Relaxed structures from a DFT study of interstitial F at the Ga core of the 90° Shockley partial in GaSb (F-43m)

They can include metastable forms and reference structures, such as a clean host or a free molecule. Learned potentials proposed many of the starting structures, and made any amorphous part.

The defect in the dipole's cell (FGa288Sb288, charge -1), relaxed in r2SCAN:
577
Lattice="21.2393 -21.3152 0.0118 23.7565 21.3152 -0.032 0 0 17.3492" pbc="T T T"
Sb 22.12 -18.209 0.012
Ga 24.596 -17.31 0.011
Sb 24.488 -14.653 0.007
Sb 16.973 -14.637 0.009
Ga 19.485 -13.749 0.015
Ga 26.954 -13.719 0.001
Sb 11.86 -11.1 0.006
Sb 19.443 -11.09 0.012
Sb 26.919 -11.078 -0.002
Ga 14.39 -10.232 0.01
Ga 21.951 -10.204 0.006
Sb 29.427 -7.564 -0.006
Sb 21.987 -7.544 0.009
Ga 24.491 -6.657 0.003
Ga 31.917 -6.701 0.016
Sb 31.964 -4.05 0.015
Sb 9.196 -3.98 0.019
Sb 17.109 -3.979 -0.001
Sb 24.607 -3.995 0
Ga 4.149 -3.106 0.016
Ga 19.647 -3.106 0.007
Ga 27.116 -3.098 -0.007
Sb 20.011 -0.458 -0.002
Ga 1.23 0.448 0.035
Sb 22.852 3.104 -0.003
Sb 38.35 3.065 0.005
Sb 15.515 3.238 0.002
Ga 25.374 4.011 -0.004
Ga 40.848 4.02 -0.011
Ga 17.994 4.056 0
Sb 33.092 6.602 0.023
Sb 18.064 6.689 0.005
Sb 25.496 6.668 -0.002
Ga 28.018 7.55 0.002
Ga 35.62 7.527 -0.007
Ga 20.547 7.566 -0.003
Sb 20.572 10.212 0.002
Sb 28.06 10.212 -0.001
Ga 15.606 11.046 0.025
Ga 23.058 11.109 -0.007
Ga 30.577 11.101 0.007
Sb 23.021 13.764 -0.009
Sb 30.56 13.769 -0.005
Ga 18.052 14.574 -0.015
Ga 25.513 14.655 -0.012
Sb 25.408 17.313 -0.019
Ga 20.401 18.183 -0.016
Sb 14.448 -7.577 0.053
Sb 3.77 -0.45 0.099
Ga 8.59 0.438 0.081
Ga 33.069 3.912 0.07
Sb 15.581 13.682 0.066
Ga 34.464 -3.26 0.188
Ga 14.956 0.675 0.324
Sb 34.983 -0.681 0.694
Ga 12.668 0.663 1.334
Sb 37.621 -0.655 1.919
Sb 13.227 -3.869 1.994
Sb 11.88 3.154 2.023
Sb 30.625 -11.1 2.143
Ga 13.148 -6.562 2.118
Ga 15.865 -3.046 2.139
Sb 31.101 -0.496 2.122
Ga 26.275 0.461 2.093
Ga 42.512 0.472 2.14
Ga 7.029 4.055 2.123
Ga 14.287 4.152 2.134
Ga 9.416 7.588 2.095
Sb 21.651 17.288 2.15
Ga 24.12 18.193 2.148
Sb 18.389 -18.193 2.178
Ga 20.88 -17.295 2.183
Sb 20.754 -14.644 2.177
Sb 28.188 -14.622 2.153
Ga 15.663 -13.803 2.186
Ga 23.246 -13.756 2.173
Sb 15.659 -11.121 2.179
Sb 23.201 -11.101 2.17
Ga 33.124 -10.287 2.158
Ga 10.626 -10.159 2.189
Ga 18.18 -10.197 2.184
Ga 25.69 -10.204 2.171
Sb 33.113 -7.661 2.163
Sb 25.717 -7.552 2.17
Sb 10.61 -7.463 2.169
Sb 18.223 -7.528 2.179
Ga 20.745 -6.663 2.187
Ga 28.209 -6.673 2.161
Sb 5.451 -3.972 2.197
Sb 20.87 -3.997 2.183
Sb 28.301 -4.016 2.161
Ga 38.002 -3.269 2.167
Ga 30.795 -3.154 2.186
Ga 23.392 -3.096 2.169
Ga 7.96 -3.03 2.225
Sb 16.407 -0.426 2.241
Sb 23.727 -0.445 2.15
Ga 18.899 0.444 2.199
Sb 4.595 3.098 2.169
Sb 19.145 3.101 2.172
Sb 26.633 3.107 2.152
Ga 36.935 3.864 2.168
Ga 21.64 4 2.168
Ga 29.203 3.97 2.16
Sb 29.293 6.644 2.162
Sb 36.884 6.571 2.154
Sb 21.759 6.656 2.167
Sb 14.35 6.761 2.168
Ga 31.838 7.51 2.205
Ga 16.844 7.561 2.174
Ga 24.257 7.562 2.166
Sb 16.852 10.194 2.188
Sb 24.3 10.221 2.166
Sb 31.867 10.203 2.176
Ga 19.327 11.088 2.17
Ga 26.806 11.116 2.164
Sb 19.288 13.734 2.169
Sb 26.785 13.778 2.161
Ga 21.761 14.636 2.16
Ga 29.297 14.678 2.162
Sb 23.773 20.851 2.159
Ga 35.587 -6.815 2.275
Ga 5.082 0.453 2.251
Sb 34.286 3.011 2.292
Sb 35.559 -4.184 2.375
Sb 7.67 -0.364 2.415
Ga 33.547 0.447 2.61
Sb 12.67 -0.383 3.867
Ga 12.086 -2.983 4.218
Sb 41.227 -0.465 4.245
Ga 29.87 0.45 4.243
Ga 38.653 0.453 4.202
Ga 10.674 4.104 4.22
Sb 10.654 6.734 4.249
Sb 22.13 -18.206 4.35
Sb 16.975 -14.659 4.346
Sb 24.483 -14.658 4.342
Ga 19.486 -13.763 4.345
Ga 26.96 -13.768 4.336
Sb 19.449 -11.103 4.342
Sb 26.907 -11.122 4.334
Ga 29.388 -10.253 4.318
Ga 14.395 -10.16 4.329
Ga 21.957 -10.217 4.34
Sb 21.999 -7.558 4.343
Sb 29.384 -7.62 4.328
Sb 14.413 -7.466 4.309
Ga 31.882 -6.848 4.332
Ga 24.497 -6.658 4.339
Ga 16.968 -6.615 4.345
Sb 31.881 -4.231 4.329
Sb 24.611 -4.002 4.332
Ga 19.619 -3.09 4.346
Ga 27.113 -3.107 4.328
Sb 27.383 -0.452 4.303
Ga 1.248 0.456 4.329
Sb 15.434 3.102 4.277
Sb 22.865 3.104 4.333
Sb 38.32 3.096 4.32
Sb 8.206 3.225 4.323
Ga 17.92 3.983 4.334
Ga 25.39 4.007 4.324
Ga 40.846 4 4.31
Sb 18.032 6.637 4.341
Sb 25.512 6.671 4.328
Ga 20.52 7.531 4.334
Ga 35.63 7.512 4.335
Ga 13.124 7.602 4.335
Ga 28.035 7.563 4.326
Sb 13.115 10.224 4.34
Sb 20.557 10.184 4.333
Sb 28.086 10.236 4.328
Ga 23.042 11.092 4.334
Ga 30.61 11.145 4.336
Sb 23.007 13.748 4.33
Sb 30.614 13.833 4.33
Ga 18.051 14.596 4.347
Ga 25.498 14.64 4.325
Sb 25.383 17.295 4.319
Ga 20.408 18.199 4.314
Ga 24.606 -17.307 4.351
Sb 11.881 -11.105 4.353
Ga 9.384 -6.504 4.355
Sb 39.215 -4.071 4.362
Sb 17.045 -3.939 4.362
Sb 9.412 -3.792 4.356
Ga 4.113 -3.12 4.352
Sb 3.755 -0.46 4.353
Sb 19.987 -0.441 4.42
Ga 15.153 0.43 4.39
Ga 22.535 0.452 4.358
Sb 30.433 3.066 4.357
Sb 33.091 6.596 4.406
Ga 15.616 11.032 4.366
Sb 15.601 13.659 4.407
Ga 34.29 -3.287 4.541
Ga 33.055 3.902 4.467
Ga 8.788 0.655 4.688
Sb 33.802 -0.693 5.065
Ga 11.072 0.643 5.691
Sb 31.152 -0.668 6.262
Sb 37.665 -0.503 6.435
Ga 42.493 0.452 6.42
Sb 11.818 3.136 6.369
Ga 9.426 7.574 6.437
Sb 18.364 -18.211 6.513
Ga 20.861 -17.311 6.517
Sb 20.743 -14.655 6.517
Sb 28.188 -14.616 6.52
Ga 23.239 -13.77 6.514
Ga 15.708 -13.742 6.51
Sb 15.677 -11.073 6.494
Sb 23.193 -11.114 6.512
Sb 30.629 -11.104 6.484
Ga 33.115 -10.251 6.52
Ga 10.625 -10.165 6.523
Ga 18.2 -10.196 6.508
Ga 25.681 -10.221 6.502
Sb 25.706 -7.572 6.506
Sb 33.108 -7.625 6.53
Sb 10.633 -7.47 6.524
Sb 18.23 -7.534 6.503
Ga 20.755 -6.66 6.505
Ga 28.196 -6.711 6.5
Ga 13.174 -6.557 6.491
Sb 28.256 -4.067 6.503
Sb 5.429 -4.005 6.51
Sb 20.878 -4.001 6.501
Sb 13.216 -3.864 6.482
Ga 30.744 -3.269 6.478
Ga 37.961 -3.168 6.51
Ga 7.927 -3.054 6.505
Ga 23.403 -3.102 6.502
Sb 23.75 -0.453 6.515
Ga 26.256 0.479 6.493
Sb 4.597 3.111 6.51
Sb 19.122 3.089 6.506
Sb 26.614 3.122 6.503
Ga 14.301 4.006 6.461
Ga 21.631 3.986 6.498
Ga 29.165 4.008 6.496
Ga 37.041 3.992 6.527
Ga 7.044 4.063 6.52
Sb 21.753 6.648 6.501
Sb 14.326 6.655 6.482
Sb 29.279 6.671 6.506
Sb 36.952 6.659 6.502
Ga 16.813 7.524 6.509
Ga 24.256 7.546 6.497
Ga 31.817 7.548 6.542
Sb 16.839 10.166 6.532
Sb 24.297 10.206 6.499
Sb 31.859 10.228 6.516
Ga 19.321 11.058 6.503
Ga 26.803 11.096 6.497
Sb 19.296 13.703 6.5
Sb 26.769 13.758 6.493
Ga 21.76 14.642 6.497
Ga 29.275 14.651 6.492
Sb 21.653 17.3 6.488
Ga 24.125 18.204 6.488
Sb 23.8 20.865 6.464
Ga 35.594 -6.802 6.58
Sb 35.565 -4.172 6.648
Ga 15.812 -3.011 6.554
Sb 7.335 -0.438 6.613
Ga 4.856 0.449 6.558
Ga 18.673 0.447 6.581
Sb 34.52 3.065 6.636
Sb 16.07 -0.348 6.737
Ga 35.238 0.493 6.945
Sb 11.071 -0.417 8.202
Ga 30.134 0.453 8.544
Sb 14.45 -7.516 8.629
Ga 11.717 -3.012 8.562
Sb 27.55 -0.455 8.595
Sb 41.384 -0.468 8.627
Ga 38.902 0.437 8.555
Sb 30.471 3.095 8.636
Ga 10.684 4.088 8.554
Sb 10.645 6.715 8.605
Ga 13.129 7.556 8.647
Sb 22.122 -18.21 8.687
Ga 24.598 -17.312 8.686
Sb 24.49 -14.655 8.683
Sb 16.978 -14.645 8.681
Ga 19.487 -13.75 8.686
Ga 26.956 -13.721 8.676
Sb 11.881 -11.094 8.697
Sb 19.446 -11.09 8.684
Sb 26.921 -11.079 8.674
Ga 14.407 -10.194 8.668
Ga 21.955 -10.207 8.679
Ga 29.411 -10.21 8.654
Sb 29.429 -7.564 8.67
Sb 21.994 -7.547 8.677
Ga 16.997 -6.655 8.687
Ga 24.498 -6.657 8.673
Ga 31.918 -6.701 8.691
Ga 9.299 -6.625 8.696
Sb 31.965 -4.05 8.69
Sb 39.205 -4.101 8.655
Sb 9.212 -3.959 8.694
Sb 17.104 -3.99 8.666
Sb 24.613 -3.995 8.675
Ga 4.147 -3.106 8.692
Ga 19.654 -3.112 8.676
Ga 27.121 -3.097 8.667
Sb 20.008 -0.462 8.676
Ga 1.23 0.447 8.71
Ga 22.519 0.455 8.658
Sb 8.269 3.104 8.659
Sb 22.851 3.103 8.671
Sb 38.351 3.064 8.681
Sb 15.515 3.239 8.671
Ga 33.072 3.915 8.745
Ga 25.374 4.011 8.671
Ga 40.85 4.014 8.663
Ga 17.993 4.055 8.674
Sb 33.097 6.607 8.699
Sb 18.063 6.688 8.678
Sb 25.496 6.668 8.673
Ga 28.018 7.55 8.677
Ga 35.629 7.527 8.67
Ga 20.547 7.565 8.671
Sb 13.122 10.183 8.657
Sb 20.571 10.211 8.676
Sb 28.06 10.212 8.674
Ga 15.606 11.046 8.699
Ga 23.057 11.109 8.667
Ga 30.58 11.099 8.69
Sb 15.581 13.683 8.742
Sb 23.02 13.764 8.665
Sb 30.549 13.768 8.67
Ga 18.051 14.574 8.66
Ga 25.513 14.655 8.665
Sb 25.406 17.312 8.656
Ga 20.401 18.182 8.659
Sb 3.771 -0.45 8.774
Ga 8.6 0.424 8.754
Ga 34.465 -3.26 8.863
Ga 14.947 0.68 9.011
Sb 34.983 -0.681 9.369
Ga 12.657 0.669 10.008
Sb 37.621 -0.655 10.594
Ga 13.15 -6.561 10.739
Sb 13.23 -3.865 10.687
Sb 11.878 3.16 10.692
Sb 28.189 -14.624 10.827
Ga 15.663 -13.802 10.848
Ga 23.246 -13.756 10.847
Sb 15.66 -11.12 10.838
Sb 23.201 -11.101 10.845
Sb 30.625 -11.1 10.819
Ga 33.124 -10.287 10.834
Ga 25.69 -10.204 10.845
Sb 33.113 -7.661 10.84
Sb 25.717 -7.551 10.843
Ga 20.742 -6.666 10.842
Ga 28.209 -6.673 10.835
Sb 28.301 -4.016 10.838
Ga 38.002 -3.269 10.843
Ga 23.392 -3.096 10.839
Ga 15.869 -3.043 10.816
Sb 31.101 -0.496 10.797
Sb 23.727 -0.445 10.825
Ga 26.276 0.461 10.767
Ga 42.512 0.472 10.815
Sb 4.596 3.097 10.844
Sb 19.145 3.102 10.845
Sb 26.634 3.107 10.826
Ga 36.935 3.865 10.842
Ga 21.64 4.001 10.843
Ga 29.203 3.97 10.835
Ga 7.032 4.051 10.796
Ga 14.288 4.15 10.808
Sb 29.293 6.644 10.837
Sb 36.884 6.572 10.833
Sb 21.76 6.656 10.841
Sb 14.35 6.759 10.842
Ga 9.416 7.588 10.77
Ga 16.844 7.561 10.848
Ga 24.257 7.563 10.841
Sb 24.301 10.222 10.84
Ga 19.327 11.088 10.845
Ga 26.806 11.116 10.841
Sb 19.288 13.734 10.844
Sb 26.787 13.778 10.837
Ga 21.761 14.636 10.836
Sb 21.651 17.288 10.825
Ga 24.12 18.193 10.823
Sb 23.773 20.851 10.834
Sb 18.389 -18.193 10.854
Ga 20.88 -17.295 10.856
Sb 20.754 -14.644 10.85
Ga 10.626 -10.158 10.873
Ga 18.181 -10.193 10.85
Sb 10.613 -7.462 10.865
Sb 18.219 -7.525 10.878
Sb 5.451 -3.972 10.869
Sb 20.871 -3.999 10.856
Ga 30.795 -3.154 10.861
Ga 7.96 -3.031 10.908
Sb 16.407 -0.423 10.914
Ga 18.9 0.446 10.877
Ga 5.086 0.453 10.925
Ga 31.838 7.51 10.882
Sb 16.852 10.194 10.862
Sb 31.868 10.204 10.857
Ga 29.299 14.677 10.851
Ga 35.587 -6.815 10.951
Sb 34.287 3.012 10.967
Sb 35.559 -4.184 11.051
Sb 7.674 -0.365 11.091
Ga 33.547 0.447 11.285
Sb 12.666 -0.369 12.535
Sb 14.413 -7.525 12.884
Ga 12.046 -2.956 12.887
Sb 41.227 -0.464 12.92
Ga 29.868 0.449 12.917
Ga 38.653 0.454 12.877
Sb 15.434 3.099 12.949
Ga 10.674 4.104 12.894
Sb 10.655 6.733 12.924
Sb 22.129 -18.205 13.024
Ga 24.605 -17.306 13.025
Sb 16.97 -14.651 13.018
Sb 24.481 -14.657 13.017
Ga 19.483 -13.761 13.015
Ga 26.959 -13.767 13.01
Sb 11.86 -11.109 13.045
Sb 19.446 -11.103 13.012
Sb 26.905 -11.122 13.009
Ga 29.387 -10.253 12.993
Ga 14.378 -10.195 12.987
Ga 21.953 -10.214 13.013
Sb 21.991 -7.555 13.01
Sb 29.381 -7.621 13.004
Ga 31.88 -6.849 13.007
Ga 24.49 -6.658 13.009
Sb 31.88 -4.232 13.005
Sb 39.216 -4.071 13.037
Sb 24.606 -4.001 13.007
Sb 17.056 -3.923 13.027
Sb 9.4 -3.81 13.03
Ga 4.115 -3.121 13.028
Ga 19.617 -3.081 13.012
Ga 27.108 -3.108 13.002
Sb 3.756 -0.46 13.027
Sb 27.38 -0.453 12.978
Ga 1.25 0.458 13.003
Ga 22.537 0.455 13.032
Sb 22.867 3.106 13.007
Sb 30.43 3.064 13.032
Sb 38.319 3.097 12.995
Sb 8.206 3.225 12.998
Ga 17.919 3.984 13.008
Ga 25.391 4.008 12.998
Ga 40.844 4.006 12.983
Sb 18.033 6.638 13.014
Sb 25.513 6.672 13.002
Ga 20.52 7.532 13.008
Ga 35.621 7.513 13.012
Ga 13.126 7.599 13.01
Ga 28.035 7.564 13.002
Sb 13.116 10.222 13.015
Sb 20.557 10.184 13.008
Sb 28.086 10.236 13.002
Ga 15.617 11.031 13.041
Ga 23.043 11.092 13.009
Ga 30.61 11.148 13.019
Sb 23.008 13.749 13.004
Sb 30.631 13.834 13.008
Ga 18.052 14.596 13.022
Ga 25.499 14.64 13.001
Sb 25.385 17.296 12.993
Ga 20.409 18.2 12.989
Ga 16.924 -6.596 13.061
Ga 9.42 -6.535 13.106
Sb 19.992 -0.435 13.097
Ga 15.156 0.425 13.073
Ga 33.052 3.899 13.142
Sb 33.086 6.592 13.083
Sb 15.602 13.658 13.082
Ga 34.289 -3.287 13.216
Ga 8.788 0.656 13.366
Sb 33.801 -0.693 13.74
Ga 11.071 0.647 14.37
Sb 31.15 -0.668 14.936
Sb 11.819 3.138 15.044
Sb 37.665 -0.503 15.109
Ga 42.493 0.456 15.095
Ga 14.304 4.002 15.136
Ga 9.428 7.572 15.113
Sb 23.8 20.867 15.138
Sb 18.362 -18.205 15.188
Ga 20.86 -17.307 15.191
Sb 20.739 -14.651 15.191
Sb 28.187 -14.613 15.194
Ga 23.236 -13.767 15.189
Ga 15.703 -13.732 15.184
Sb 15.673 -11.065 15.168
Sb 23.188 -11.111 15.186
Sb 30.63 -11.105 15.159
Ga 33.115 -10.251 15.195
Ga 18.204 -10.194 15.182
Ga 25.677 -10.22 15.176
Ga 10.608 -10.086 15.198
Sb 25.697 -7.57 15.18
Sb 33.108 -7.625 15.204
Sb 18.236 -7.543 15.18
Sb 10.805 -7.414 15.208
Ga 20.75 -6.666 15.18
Ga 28.189 -6.711 15.175
Ga 13.682 -6.373 15.163
F 15.56 -5.742 15.152
Sb 28.252 -4.067 15.177
Sb 5.43 -4.007 15.184
Sb 20.866 -4.002 15.175
Sb 13.172 -3.754 15.161
Ga 30.74 -3.269 15.153
Ga 37.961 -3.167 15.184
Ga 7.928 -3.053 15.181
Ga 23.391 -3.105 15.176
Ga 15.801 -3.026 15.227
Sb 23.748 -0.455 15.189
Ga 4.856 0.449 15.232
Ga 26.254 0.477 15.168
Sb 4.595 3.112 15.184
Sb 19.128 3.098 15.18
Sb 26.613 3.12 15.178
Ga 21.635 3.992 15.172
Ga 29.162 4.008 15.171
Ga 37.04 3.994 15.202
Ga 7.041 4.067 15.193
Sb 14.328 6.653 15.157
Sb 21.756 6.652 15.176
Sb 29.278 6.67 15.18
Sb 36.949 6.66 15.177
Ga 16.813 7.524 15.184
Ga 24.258 7.549 15.171
Ga 31.814 7.554 15.217
Sb 16.84 10.166 15.206
Sb 24.299 10.208 15.173
Sb 31.866 10.231 15.191
Ga 19.322 11.058 15.177
Ga 26.804 11.097 15.172
Sb 19.297 13.704 15.175
Sb 26.774 13.759 15.167
Ga 21.761 14.642 15.171
Ga 29.282 14.647 15.166
Sb 21.655 17.301 15.163
Ga 24.127 18.205 15.162
Ga 35.594 -6.802 15.255
Sb 35.566 -4.172 15.323
Sb 7.333 -0.436 15.29
Ga 18.674 0.461 15.255
Sb 34.519 3.064 15.311
Sb 16.091 -0.349 15.411
Ga 35.237 0.493 15.619
Sb 11.055 -0.397 16.888
Ga 11.675 -2.99 17.242
Ga 38.902 0.438 17.229
Ga 30.131 0.451 17.219
Ga 10.687 4.084 17.233
Ga 29.41 -10.21 17.328
Ga 9.328 -6.656 17.294
Ga 16.96 -6.645 17.334
Sb 39.206 -4.101 17.329
Sb 27.547 -0.457 17.27
Sb 41.384 -0.467 17.301
Ga 22.52 0.457 17.333
Sb 8.265 3.114 17.334
Sb 30.468 3.092 17.311
Sb 10.647 6.712 17.281
Ga 13.13 7.555 17.321
Sb 13.123 10.182 17.331
